Simulation summary

At the a collision-limit estimate on ωB97M(2)//PBE0-D3(BJ) with Lindemann falloff level, the gas-phase reaction CH2C(OH)CHCO → CH2C(CH)OH + CO (remark: not checked against measurements; a species has a lower, rearranged form; the products need a change of spin) shows a decadic logarithm of the maximum rate coefficient in s⁻¹ at 300 °C in 100 Pa of N2 of -7.8. According to a collision-limit estimate on ωB97M(2)//PBE0-D3(BJ) with Lindemann falloff, the gas-phase reaction RhCl(PF3)2 → Rh(PF3)2 + Cl (remark: not checked against measurements) has a decadic logarithm of the maximum rate coefficient in s⁻¹ at 300 °C in 100 Pa of N2 of -16.0. At the a collision-limit estimate on r2SCAN-D4//PBE0-D3(BJ) with Lindemann falloff level, the gas-phase reaction AlH2(Me-amd) → AlH(Me-amd) + H (Me-amd: N,N'-dimethylacetamidinate) (remark: not checked against measurements) shows a decadic logarithm of the maximum rate coefficient in s⁻¹ at 300 °C in 100 Pa of N2 of -14.7. At the a collision-limit estimate on ωB97M-V//PBE0-D3(BJ) with Lindemann falloff level, the gas-phase reaction Ru(chd)(CO)3 → Ru(CO)3 + chd (chd: 1,3-cyclohexadiene) (remark: not checked against measurements) shows a decadic logarithm of the maximum rate coefficient in s⁻¹ at 300 °C in 100 Pa of N2 of -3.9.